{"compound": "Rb4HClBr2", "space_group": "P2/m", "method": "PET-OMAD-S (machine-learned potential)", "V/N [Å^3/atom]": 35.8}
{"compound": "orthorhombic NdSe3", "space_group": "Cmcm, orthorhombic", "system": "constrained to the NdTe3 lattice", "method": "rev-vdW-DF2", "net magnetization [μB/atom]": 0.73}
{"compound": "orthorhombic Fe3Al2", "space_group": "Fdd2, orthorhombic", "system": "(010) in-plane biaxial strain of -0.8%", "method": "DFT-PBEsol", "calculated E_g [eV]": 0.00}
{"compound": "PbFI", "system": "two-dimensional structure, in-plane uniaxial ε = +1%, ⊥ shortest lattice translation", "method": "N12-SX", "calculated E_g [eV]": 3.24}
{"compound": "tetragonal TlCuSe", "space_group": "P4/nmm, tetragonal", "method": "DFT (LDA)", "single-crystal elastic constant C44 [GPa]": 6.77, "Poisson's ratio from the Hill-averaged bulk and shear moduli": 0.399}
{"compound": "C5H12Cl2N2Pd", "space_group": "P212121", "system": "at 1.5 GPa", "method": "DFT (LDA)", "calculated smallest valence-to-conduction band gap at the same k-point [eV]": 2.090}
{"compound": "orthorhombic LaRuIrAsP", "space_group": "C222_1, orthorhombic", "method": "BLYP", "electronic density of states near the Fermi level (within about 0.4 eV) [states/eV per atom]": 0.532}
{"compound": "tetragonal K2MoOCl5", "space_group": "I4mm, tetragonal", "system": "uniaxially strained by -3% along [100]", "method": "DFT-HSE06", "largest local magnetic moment (spin contribution) [μB]": 0.901}
{"compound": "rhombohedral Mg2RuFeO6", "space_group": "R3, rhombohedral", "system": "R3 chemical order, 54% hetero-pairs", "method": "DFT-PBEsol", "remark": "doubtful", "V/N [Å^3/atom]": 10.2}
{"compound": "rhombohedral Mo3Co2Cu3", "space_group": "R32, rhombohedral", "method": "MACE-MPA-0 (machine-learned potential)", "bulk modulus K [GPa]": 222}
{"compound": "trigonal HfSn2PtS8", "space_group": "P3m1, trigonal", "system": "(0001) in-plane biaxial strain of +2.4%", "method": "r²SCAN+rVV10", "median optical excitation energy [eV]": 4.575, "energy relative to the unstrained structure [meV per atom]": 13.56, "mean in-plane stress (negative in compression) [GPa]": 4.059}
{"compound": "CdAl4Se7", "space_group": "C2/c", "method": "DFT-r2SCAN", "ρ [g/cm³]": 4.051, "average nearest-neighbor distance [angstrom]": 2.400, "a [angstrom]": 16.47, "unit-cell parameter b [angstrom]": 11.27, "lattice constant c [angstrom]": 6.987, "interaxial angle β in the conventional cell [deg]": 102.3}
{"compound": "triclinic C10H16N2O8Pd", "space_group": "P1, triclinic", "method": "GW (G0W0 from r²SCAN)", "calculated smallest valence-to-conduction band gap at the same k-point [eV]": 5.524}
{"compound": "monoclinic Cs2CaMn2Te4", "space_group": "C2/m, monoclinic", "system": "(010) in-plane biaxial strain of +0.8%", "method": "DFT-PBEsol", "net magnetization [μB/atom]": 0.00}
{"compound": "monoclinic BaCuSnF6", "space_group": "C2, monoclinic", "method": "DFT-r2SCAN", "ρ [g/cm³]": 4.444, "average nearest-neighbor distance [angstrom]": 2.060, "a [angstrom]": 5.883, "unit-cell parameter b [angstrom]": 10.60, "lattice constant c [angstrom]": 5.200, "interaxial angle β in the conventional cell [deg]": 91.49}
{"compound": "orthorhombic MnFe4Pt3Pd4", "space_group": "Pmmm, orthorhombic", "system": "[100]–[010] shear strain: +3%", "method": "DFT-HSE06", "remark": "not the ground state", "electronic density of states near the Fermi level (within about 0.4 eV) [states/eV per atom]": 0.332, "spin polarization near the Fermi level [%]": -31.35, "largest local magnetic moment (spin contribution) [μB]": 4.245}